Computed values

hybrid DFT (HSE06) predicts that Mg7S2Se2Te3 in R3m, rhombohedral has a calculated band gap of 2.35 eV.
HSE06+D3(BJ) gives zirconium telluride (ZrTe2) in P6_3/mmc, hexagonal a calculated band gap of 0.00 eV.
hybrid DFT (HSE06) predicts that Pb7SSe5Te in R3m, rhombohedral has a calculated band gap of 0.87 eV.
DFT (PBEsol) gives Sc3As2Se in P-3m1 (+1% uniaxial strain along [11-20]) a calculated band gap of 0.00 eV.
vdW-DF predicts that Pb3TaZr2O9 in P-3m1 has a calculated band gap of 0.00 eV.
hybrid DFT (HSE06) predicts that magnesium chromium vanadium selenide (MgCr3VSe8) in R3m, rhombohedral has a calculated band gap of 0.00 eV.
revTPSS predicts that NbHf2Se2Te4 in P3m1, trigonal ((0001)-plane biaxial strain: +1.5%) has a calculated band gap of 0.00 eV.
hybrid DFT (HSE06) predicts that the Al-Mo-Ru compound Al3MoRu2 in P4/mmm, tetragonal (with the lattice vectors of Ti3MoRu2) has a calculated band gap of 0.00 eV.